Formula & Symmetry & System & Functional & Remark & Surface energy σ [J/m^2] \\
\hline
Tl$_3$In$_2$O$_5$(OH)$_5$ & Pmn2$_1$ & (011)-oriented surface & r2SCAN+rVV10 & may be polar & 1.15 \\
Cu$_6$GeWS$_8$ & F$\bar{4}$3m & (111)-oriented surface & r²SCAN & may be polar & 0.47 \\
InGaGe2Te & Imma & (114) surface & r2SCAN+rVV10 & - & 0.75 \\
orthorhombic CrVZr$_{2}$As$_{2}$(102) slab & Pmc2$_{1}$ & - & r²SCAN & - & 1.48 \\
Fe6CoRhPt & P-3m1 & (11-20) surface & r²SCAN & - & 2.29 \\
Co$_2$SbTe & P$\bar{6}$m2 & (11$\bar{2}$3)-oriented surface & r²SCAN & - & 0.79 \\
Pt$_2$Cd$_2$In$_3$ & Cmc2$_1$ & (010)-oriented surface & r²SCAN & - & 0.66 \\
Ni2Pd16B3 & C2/m & (110) surface & r²SCAN & - & 1.65 \\